Computed values

ωB97M-V//r2SCAN+rVV10 run on low-cristobalite SiO2(101) with 4.9 single silanol groups per square nanometre, reaction O-MoOCl3* + H2S → O-MoOCl2(SH)* + HCl (co-reactant's ligand exchange; following O-H* + MoOCl4 → O-MoOCl3* + HCl; the grafted Mo is bonded to one O of the surface), 1.63 nm² simulation cell (remark: r2SCAN+rVV10 missed its lab check on barriers) finished: energy barrier measured from the adsorbed state = 0.69 eV, TS energy vs. separated reactants = 0.28 eV, reverse reaction barrier relative to the adsorbed product state = 0.22 eV, overall activation energy, largest rise from any state to a later one, with desorption included = 0.69 eV
HSE06 on r2SCAN geometries run on F-43m GaAs containing 8.1×10²⁰ cm⁻³ of Zn_Ga defects (3.7% of Ga sites), neutral dopants arranged periodically, fixed undoped r2SCAN cell, without spin-orbit interaction (remark: not checked against measurements) finished: number of free holes per dopant atom = 1, calculated undoped host band gap = 1.318 eV
PBE0-D3(BJ) run on gaseous [Ti(NH2)4]2 finished: electric dipole moment = 1.16 D, HOMO level = -6.44 eV, calculated frontier orbital energy gap = 5.13 eV, ZPE = 541.8 kJ/mol, S° at T = 298 K = 547 J/(mol K), harmonic IR peak position of the most intense band = 706 cm-1
DD-RSH-CAM run on o-hafnium dioxide (Pca21, no. 29), C_Hf (remark: a charge may not be stable) finished: emission bandwidth at room temperature for electron capture by a center of charge +1 = 0.77 eV
ωB97M-V//ωB97X-D3(BJ) run on Cl⁻ formation from gaseous MoCl5(AsH3) by electron-induced ion-pair dissociation, leaving MoCl4(AsH3)⁺ (remark: not checked against measurements) finished: thermodynamic threshold (T = 0 K) = 6.64 eV
B3LYP-D4/C-PCM with no outer waters run on aqueous [Ni(CH2N5)(H2O)5]⁺, octahedral, triplet, ligand bound by 1 ring N; ligand, in any protonation state: 5-aminotetrazolate finished: internuclear distance between the most positively charged H and the O bonded to it = 0.971 Å, zero-point energy = 468.7 kJ/mol, coordination number of Ni = 6
RPBE ΔSCF on r2SCAN+rVV10 geometries run on bare Mo(110), surface Mo atom (bonded to H and 10 Mo, and to C of the adsorbate; level with the adsorbate-free surface's top heavy atom; one of 2 alike) beside the adsorbed product of the step C5H5* → C5H4* + H* (earlier: Cp is adsorbed alone), coverage 0.89 per nm² (remark: its lab check passed, but had no case like this; the product may have lower forms) finished: Mo 3d5/2 binding energy (referenced to the Fermi level, calibrated to one measured line) = 227.59 eV, Mo 3d5/2 relative binding energy (substrate line set to zero) = -0.30 eV
DD-PBE0 on HSE06 geometries run on HfZrO4 (Pc), vacancy of O next to a vacancy of Zr, polar orthorhombic phase, Hf and Zr in alternate (001) planes, charge -3, spin 1/2, on the O site with 1 Hf and 2 Zr at a mean 2.11 Å, about C1 symmetry, nucleus: O with 2 Hf at 2.13 to 2.22 Å and 2 Zr at 2.13 to 2.26 Å, 5.59 Å from the atom with the most spin finished: isotropic ¹⁷O hyperfine constant A_iso = -13.3 MHz, A_dip(¹⁷O) (A∥ = A_iso + 2A_dip) = -1.08 MHz, oxygen-17 quadrupole coupling constant (QCC) = -1.40 MHz, atomic spin population (Voronoi partitioning) = 0.010 electrons
r2SCAN+rVV10 run on Si(110), with one H on each top Si atom, etch step (*Si)(*SiH)2SiH + HF(g) → (*SiH)2SiHF + *SiH (HF breaking the Si-Si back bond), 1.25 nm² cell (remark: this method missed its lab check on barriers) finished: activation energy E_a with respect to the adsorbed reactant state = 1.82 eV, E_TS (relative to separated reactants) = 1.69 eV, energy barrier for the reverse reaction = 2.34 eV
r²SCAN run on Hf0.5Zr0.5O2:Gd,Ge (P21/c monoclinic), Gd on 12.5% and Ge on 6.25% of cation sites, compensating vacancies on 3.12% of O sites, σ = 0, single SQS configuration, Hf13Zr13Gd4Ge2O62 (remark: not checked against measurements; the cell is held, and may deform if free) finished: average high-frequency dielectric constant ε_∞ = 4.54
ωB97M-V//ωB97X-D3(BJ) run on gas-phase dissociation SH(NEtMe)⁻ (in loosely held pieces) → SH + NEtMe⁻ (remark: not checked against measurements) finished: energy of dissociation at 0 K = 2.10 eV
HSE06 on r2SCAN geometries run on amorphous In-Ga-Zn-O (In:Ga:Zn = 1:3:6), O atom (bonded to 1 Ga and 3 Zn; 3.02 Å from the defect) at an O vacancy (charge +2; the missing O was bonded to 2 Ga and 2 Zn; nearest metals Zn at 2.4 Å, Ga at 2.4 Å, Zn at 2.5 Å, Ga at 3.0 Å and Zn at 3.1 Å) (remark: such values missed their lab check; a learned potential made the glass) finished: ¹⁷O quadrupolar coupling constant C_Q = -3.12 MHz
HSE06 (relaxed in HSE06) run on interstitial O2 in amorphous InGaZnO_x (In:Ga:Zn = 5:1:6), cavity-adjacent site, triplet η¹-O2 on Zn when q = 0, r(Zn–O) = 2.27 Å, terminal O not metal-coordinated, E_C − E_F = 0, relative to O2(g) (remark: a learned potential made the glass; not checked against measurements, and a related check on crystals missed; without dispersion; one site in one model) finished: energy required to form the defect in charge state 0 = 1.11 eV, energy required to form the defect in charge state -1 = 0.42 eV, energy required to form the defect in charge state -2 = 0.02 eV
B3LYP-D4/C-PCM run on the fifth transition state in the aqueous cleavage of the Si-N bond of Si(NH2)2F-NHSiH3 (a cluster model of silicon nitride) by HF with acetic acid, 3 further explicit waters, etchant at 1 mol/L, its parts already together, associative path; at this point: H transfer finished: Si–N(leaving group) distance = 1.859 Å, imaginary frequency (absolute value) = 663 cm-1
r2SCAN+rVV10//rev-vdW-DF2 run on reaction Rh(acac)* + O* → Rh(CH3C(O)CHC(CH2)O)* + OH* on Rh(111), acac: acetylacetonate (remark: this method puts whole depositions too far uphill; the slab's lower magnetic state isn't used) finished: energy change of the surface reaction, each species adsorbed on its own = -0.41 eV
rev-vdW-DF2 run on reaction TiI* → Ti* + I* on Si/Ti-terminated C54-TiSi2(131) (axes a < b < c) (remark: this method puts whole depositions too far uphill) finished: energy change of the surface reaction, each species adsorbed on its own = 0.69 eV